Simulation summary

r2SCAN+rVV10 run on tetragonal Sc3NiCu2 (P4/mmm) finished: formation energy from the elements = -0.35 eV/atom